AlK2RbSb2 [Ibam] | r2SCAN+rVV10 | average QTAIM atomic volume of Rb 32.9 Å^3 | average QTAIM atomic volume of K 26.1 Å^3 | average QTAIM atomic volume of Al 11.6 Å^3 | average QTAIM atomic volume of Sb 63.9 Å^3
TiLa2BaN4 [Cmcm] | r2SCAN | average QTAIM atomic volume of Ba 26.2 Å^3 | average QTAIM atomic volume of La 20.0 Å^3 | average QTAIM atomic volume of Ti 8.9 Å^3 | average QTAIM atomic volume of N 17.8 Å^3
Cs2CrI4 [I4/mmm] | r2SCAN+U+rVV10 | average QTAIM atomic volume of Cs 40.5 Å^3 | average QTAIM atomic volume of Cr 13.6 Å^3 | average QTAIM atomic volume of I 49.8 Å^3
Al4InPd3La2 [P-4m2] | r2SCAN | average QTAIM atomic volume of La 22.6 Å^3 | average QTAIM atomic volume of Pd 29.5 Å^3 | average QTAIM atomic volume of In 26.1 Å^3 | average QTAIM atomic volume of Al 11.6 Å^3
MgNiF4 [I41md] | r2SCAN+U | average QTAIM atomic volume of Mg 4.5 Å^3 | average QTAIM atomic volume of Ni 8.8 Å^3 | average QTAIM atomic volume of F 13.2 Å^3
Sn2Ga2La [Cmcm] | r2SCAN | average QTAIM atomic volume of La 23.2 Å^3 | average QTAIM atomic volume of Ga 18.8 Å^3 | average QTAIM atomic volume of Sn 30.3 Å^3
pyrite-type MgSe2 | r2SCAN | average QTAIM atomic volume of Mg 6.2 Å^3 | average QTAIM atomic volume of Se 30.8 Å^3
Fe2TaB2 [P21/m] | r2SCAN | average QTAIM atomic volume of Ta 12.2 Å^3 | average QTAIM atomic volume of Fe 10.1 Å^3 | average QTAIM atomic volume of B 8.6 Å^3
Sc4P3Te [P63/mmc] | r2SCAN | average QTAIM atomic volume of Sc 10.9 Å^3 | average QTAIM atomic volume of P 27.8 Å^3 | average QTAIM atomic volume of Te 35.0 Å^3
BiPd2Mg6 [Immm] | r2SCAN | average QTAIM atomic volume of Mg 9.0 Å^3 | average QTAIM atomic volume of Pd 42.7 Å^3 | average QTAIM atomic volume of Bi 51.9 Å^3
Zn4AuLa2Si3 [P-4m2] | r2SCAN | average QTAIM atomic volume of La 21.9 Å^3 | average QTAIM atomic volume of Au 23.5 Å^3 | average QTAIM atomic volume of Zn 14.9 Å^3 | average QTAIM atomic volume of Si 20.9 Å^3
ScHfPdPt [F-43m] | r2SCAN | average QTAIM atomic volume of Sc 10.3 Å^3 | average QTAIM atomic volume of Hf 13.8 Å^3 | average QTAIM atomic volume of Pd 21.8 Å^3 | average QTAIM atomic volume of Pt 26.0 Å^3
AuAgPd2Sc4 [R-3m] | r2SCAN | average QTAIM atomic volume of Sc 11.2 Å^3 | average QTAIM atomic volume of Pd 26.1 Å^3 | average QTAIM atomic volume of Ag 24.7 Å^3 | average QTAIM atomic volume of Au 28.3 Å^3
TlEuPS4 [Pnma] | r2SCAN+rVV10 | average QTAIM atomic volume of Tl 29.5 Å^3 | average QTAIM atomic volume of Eu 20.0 Å^3 | average QTAIM atomic volume of P 9.8 Å^3 | average QTAIM atomic volume of S 28.0 Å^3
CeAm2O4 [Pbam] | r2SCAN+U | average QTAIM atomic volume of Ce 17.5 Å^3 | average QTAIM atomic volume of Am 19.6 Å^3 | average QTAIM atomic volume of O 13.9 Å^3
Ti4MgLa3O12 [P1] | r2SCAN+U | average QTAIM atomic volume of La 17.3 Å^3 | average QTAIM atomic volume of Mg 5.7 Å^3 | average QTAIM atomic volume of Ti 7.6 Å^3 | average QTAIM atomic volume of O 12.8 Å^3